First-principles data

| formula | case | functional | remark | result |
|---|---|---|---|---|
| α-cristobalite SiO₂(101) surface with a single-silanol density of 4.9 nm⁻² | reaction O-Sn(NMe2)3* → O-Sn(NMe2)(NMeCH2)* + HNMe2 (hydrogen transfer between ligands; following O-H* + Sn(NMe2)4 → O-Sn(NMe2)3* + HNMe2; the grafted Sn is bonded to one O of the surface), 1.63 nm² simulation cell | transition-state theory on HSE06-D3(BJ)//r2SCAN+rVV10 | not checked against measurements; a lower path may exist | log10 of the rate constant of crossing the barrier in s⁻¹ (100 °C) -14.4; log10 of the rate constant of crossing the barrier in s⁻¹ (200 °C) -8.8; log10 of the rate constant of crossing the barrier in s⁻¹ (300 °C) -5.1; log10 of the rate constant of crossing the barrier in s⁻¹ (400 °C) -2.5 |
| hydrogen-terminated AlN(0001̄) surface | reaction Ga(C2H5)3(g) + H* → Ga(C2H5)2* + C2H6(g) (exchange with a surface group; the molecule's C atom bonds to the surface group's H atom, and the rest of the molecule stays on the surface) at a surface N atom, H coverage of 3/4 monolayer, surface supercell of 1.00 nm² | transition-state theory on rev-vdW-DF2//r2SCAN+rVV10 | not checked against measurements | log10 of the rate constant of crossing the barrier in s⁻¹ (from the adsorbed state, 1100 °C) 9.4; log10 of the rate constant of crossing the barrier in s⁻¹ (from the adsorbed state, 1350 °C) 10.0; log10 of the rate constant of crossing the barrier in s⁻¹ (from the adsorbed state, 1600 °C) 10.4 |